compound  symmetry  case  method  remark  result
pseudomorphic Al0.25Ga0.75N on GaN(0001)  -  N atom (bonded to 3 Ga at 1.86 to 2.02 Å and 1 Al at 1.91 Å; 3.2 Å from the defect's centre; 6.0 Å into the Al0.25Ga0.75N from the interface at the Ga face (0001) of GaN) at an N vacancy (charge +3; 6.1 Å into the Al0.25Ga0.75N from the interface at the Ga face (0001) of GaN) in a stack  r²SCAN ΔSCF on HSE06 geometries  atoms' shifts narrowly missed their lab check; one small model of the interface; the alloy is an ordered stand-in; includes this model's interface dipole  ΔE_B(N 1s) with respect to the mean E_B inside the GaN without the defect 1.17 eV
wurtzite AlN  P63mc  Ti on Al's site next to Y on Al's site, charge +1, atom: N with 1 Ti at 1.88 Å, 2 Al at 1.89 Å and 1 Y at 2.20 Å, 1.9 Å from the defect  r²SCAN ΔSCF  such values missed their lab check  N 1s core-level binding energy shift from the defect-free crystal 0.44 eV; initial-state contribution to the N 1s core-level shift relative to the perfect crystal 0.86 eV; final-state term of the N 1s CLS (referenced to the defect-free bulk) -0.42 eV
bare β-Si3N4 (0001) surface  -  N atom (bonded to 2 C and Ta, and to Si of the surface; N-C 1.49 to 1.50 Å, N-Ta 2.38 Å, N-surface Si 1.85 Å) of intact adsorbed Ta(NMe2)5, coverage 0.67 per nm²  PBEsol ΔSCF on r²SCAN+rVV10 geometries  not checked against measurements; the surface is metastable, as it has a lower form; at best metastable, as a reacted form is lower  N 1s binding energy shift with respect to N bonded to 2 C and Ta in gaseous pentakis(dimethylamido)tantalum, average of 5 such atoms 1.98 eV
pristine monoclinic HfO2(-111)  -  N atom (bonded to 2 C and Sn, and to Hf of the surface; one of 2 alike) of intact adsorbed Sn(NMe2)4, coverage 0.76 per nm²  r²SCAN ΔSCF on r²SCAN+rVV10 geometries  not checked against measurements  N 1s BE shift vs. N bonded to 2 C and Sn in Sn(NMe2)4(g) -0.22 eV; initial-state contribution to the N 1s core-level shift relative to N bonded to 2 C and Sn in gas-phase Sn(NMe2)4 0.91 eV; final-state component of the N 1s XPS shift relative to N with 2 C and Sn neighbors in gaseous tetrakis(dimethylamido)tin -1.13 eV
SiO2/GaN (polar faces)  -  N atom (bonded to 4 Ga at 1.96 to 2.00 Å; 2.9 Å from the defect's centre; 1.6 Å into the GaN from the interface at the Ga face (0001) of GaN) at an N vacancy (charge -1; 3.9 Å into the GaN from the interface at the Ga face (0001) of GaN) in a stack  r²SCAN ΔSCF on HSE06 geometries  atoms' shifts narrowly missed their lab check; one small model of the interface  N 1s chemical shift relative to the same atom in the absence of the defect -0.49 eV
TiN(100) (clean surface)  -  N atom (in C6H14N; bonded to 2 C, and to Ti of the surface) of the adsorbed product of the step SiH3(NiPr2) → SiH3* + NiPr2*, coverage 0.86 per nm²  PBEsol ΔSCF on r²SCAN+rVV10 geometries  not checked against measurements; the product may have lower forms  ΔBE(N 1s) vs. N bonded to 2 C and Si in SiH3(NiPr2)(g) (adsorbate-free surface work function added) -3.17 eV
(0001) GaN capped with HfO2  -  N atom (bonded to 4 Ga at 1.88 to 2.04 Å; 1.9 Å from the defect's centre; 1.5 Å into the GaN from the interface at the Ga face (0001) of GaN) at a Ga dangling bond (backed by three N) (charge +1; 1.2 Å into the GaN from the interface at the Ga face (0001) of GaN) in a stack  PBEsol ΔSCF on HSE06 geometries  atoms' shifts narrowly missed their lab check; one small model of the interface  N 1s chemical shift relative to the same atom in the absence of the defect 0.71 eV; initial-state part of the defect-induced N 1s BE shift (same atom, with vs. without the defect) 0.76 eV; final-state (screening) contribution to the N 1s binding energy shift relative to the same atom in the defect-free structure -0.05 eV
alpha-Al2O3  R-3c, rhombohedral  N_O–Ga_Al complex, charge +3, atom: N with 2 O at 1.49 to 1.51 Å and 3 Al at 2.09 to 2.28 Å, part of the defect  HSE06 ΔSCF on r²SCAN geometries  such values missed their lab check  N 1s BE shift referenced to the nitrogen-on-oxygen defect with charge -1 9.00 eV
pristine monoclinic ZrO2(-111)  -  N atom (bonded to 2 C and Hf, and to Zr of the surface; one of 2 alike) of intact adsorbed HfCp(NMe2)3, coverage 0.75 per nm²  r²SCAN ΔSCF on r²SCAN+rVV10 geometries  not checked against measurements  nitrogen 1s core-electron binding-energy shift relative to N bonded to 2 C and Hf in gaseous HfCp(NMe2)3, averaged over 3 such atoms -0.09 eV; initial-state contribution to the N 1s core-level binding-energy shift relative to N bonded to 2 C and Hf in gaseous HfCp(NMe2)3, averaged over 3 such atoms 1.02 eV; final-state (screening) part of the N 1s shift relative to N bonded to 2 C and Hf in gaseous HfCp(NMe2)3, a mean over 3 such atoms -1.11 eV
Si3N4/Al0.25Ga0.75N (polar faces)  -  N atom (bonded to 2 H at 1.01 to 1.04 Å and 2 Si at 1.77 to 1.93 Å; 4.1 Å from the defect's centre; 1.4 Å into the amorphous Si3N4 from the interface at the N face (000-1) of Al0.25Ga0.75N) at an N vacancy (charge +3; 3.7 Å into the amorphous Si3N4 from the interface at the N face (000-1) of Al0.25Ga0.75N) in a stack  PBEsol ΔSCF on HSE06 geometries  atoms' shifts narrowly missed their lab check; one small model of the interface; includes a wider rearrangement of the stack; atoms move off their sites; a bond of the stack has broken; includes this model's interface dipole  ΔE_B(N 1s) with respect to the mean E_B inside the Al0.25Ga0.75N without the defect 3.25 eV; N 1s ΔBE (initial-state part, ref. mean BE inside Al0.25Ga0.75N without the defect) 2.18 eV; N 1s final-state shift vs. the average peak position in the interior of the pristine Al0.25Ga0.75N 1.07 eV
bare Ta(110) slab  -  N atom (in C4H12NSi; bonded to 2 C and Si, and to Ta of the surface) of reacted SiMe2(NMe2)2 (split into C4H12NSi (on Ta), C2H5N (on Ta) and H (on Ta)), coverage 0.81 per nm²  RPBE ΔSCF on r²SCAN+rVV10 geometries  not checked against measurements; other products may be lower  E_B(N 1s) + Φ(adsorbate-free surface) − E_B(N 1s, N bonded to 2 C and Si in SiMe2(NMe2)2 gas) 0.15 eV
Si3N4/GaN (polar faces)  -  N atom (bonded to 1 H at 1.04 Å, 1 N at 1.52 Å and 2 Si at 1.93 to 1.96 Å; 1.5 Å from the defect's centre; 2.2 Å into the amorphous Si3N4 from the interface at the Ga face (0001) of GaN) at an N dangling bond (backed by two Si and one Ga) (charge +1; 1.4 Å into the amorphous Si3N4 from the interface at the Ga face (0001) of GaN) in a stack  r²SCAN ΔSCF on HSE06 geometries  atoms' shifts narrowly missed their lab check; one small model of the interface; includes this model's interface dipole  ΔE_B(N 1s) with respect to the mean E_B inside the GaN without the defect 3.73 eV